Q: What does DFT-PBEsol give for a sheet of ReSSe?
A: The electronic DOS in a window of about ±0.2 eV centered on the Fermi energy is 0.713 states/eV per atom.

Task: estimate the DFT-r2SCAN result for Cu₃Ni₄Co₃ (space group P3m1) (-1% biaxial strain in the (0001) plane).
Answer: theoretical electronic band gap 0.00 eV

Q: What does DFT (LDA) give for TaK₃O₈ (space group I4̄2m)?
A: The mean atomic volume is 13.7 Å3/atom.

Q: What does DFT-PBE give for ordered LiTa₀.₅Nb₀.₅O₃ (space group R3̄) (+1.5% biaxial strain in the (0001) plane)?
A: The ε_zz (z normal to the (0001) plane) is -1.038 %.